Relaxed structures from a DFT study of the aqueous cleavage of the Si-N bond of SiF3-N(SiH3)2 (a cluster model of silicon nitride) by water; 1 further explicit water

They can include metastable forms and fragments. Learned potentials proposed many of the starting structures.

The reactants' complex (3 F, 10 H, 1 N, 2 O and 3 Si atoms, singlet), relaxed in B3LYP-D4 in a continuum of water:
19
pbc="F F F"
F -2.901 -1.215 0.017
Si -1.761 -0.095 -0.009
F -2.336 1.08 -0.909
F -1.744 0.436 1.492
N -0.319 -0.736 -0.574
Si 0.725 0.031 -1.778
Si 0.266 -2.29 0.046
O 1.501 0.665 2.174
O 0.143 2.338 0.366
H 1.199 -1.056 -2.668
H -0.053 1.021 -2.55
H 1.901 0.663 -1.143
H 1.74 -2.209 0.14
H -0.112 -3.392 -0.869
H -0.342 -2.509 1.378
H 0.799 0.155 2.604
H 1.025 1.25 1.544
H 0.745 2.943 -0.095
H -0.474 2.922 0.834

The products' complex (3 F, 10 H, 1 N, 2 O and 3 Si atoms, singlet), relaxed in B3LYP-D4 in a continuum of water:
19
pbc="F F F"
F -1.198 1.162 -2.695
Si -1.848 0.554 -1.316
F -3.062 1.737 -1.36
F -0.58 -0.601 -1.252
N 0.946 0.015 1.185
Si 0.809 -1.809 1.007
Si 2.308 0.866 0.302
O -1.275 1.146 0.149
O -3.001 -0.64 -1.442
H 1.446 -2.165 -0.272
H 1.584 -2.339 2.148
H -0.615 -2.161 1.106
H 2.25 2.275 0.732
H 3.55 0.192 0.729
H 2.034 0.687 -1.133
H 0.998 0.248 2.189
H 0.039 0.465 0.849
H -1.75 1.904 0.521
H -2.636 -1.536 -1.447

An intermediate (3 F, 10 H, 1 N, 2 O and 3 Si atoms, singlet), relaxed in B3LYP-D4 in a continuum of water:
19
pbc="F F F"
F 0.651 -1.822 1.804
Si -0.029 -0.713 0.816
F 1.28 0.322 1.049
F -1.463 -1.608 0.785
N 0.191 -0.791 -0.896
Si 1.419 0.207 -1.651
Si -0.821 -1.859 -1.848
O -0.978 0.541 1.593
O -0.264 2.801 2.303
H 2.795 -0.182 -1.259
H 1.221 1.647 -1.359
H 1.299 0.027 -3.118
H -2.229 -1.4 -1.922
H -0.792 -3.25 -1.337
H -0.28 -1.876 -3.229
H -1.936 0.428 1.717
H -0.637 1.506 1.895
H 0.347 2.767 3.06
H 0.227 3.257 1.598

An intermediate (3 F, 10 H, 1 N, 2 O and 3 Si atoms, singlet), relaxed in B3LYP-D4 in a continuum of water:
19
pbc="F F F"
F -0.096 2.702 -0.165
Si 0.212 1.107 0.199
F 1.693 1.451 0.778
F -0.981 1.072 1.311
N 0.584 -0.803 0.759
Si -0.425 -1.998 -0.166
Si 0.533 -1.069 2.551
O -0.722 2.032 -3.401
O 0.01 0.519 -1.307
H 0.215 -2.285 -1.46
H -1.794 -1.466 -0.276
H -0.444 -3.229 0.662
H 1.011 0.148 3.233
H 1.41 -2.221 2.848
H -0.869 -1.379 2.892
H -0.081 2.727 -3.62
H -1.555 2.509 -3.256
H 1.558 -0.954 0.456
H -0.257 1.137 -2.039
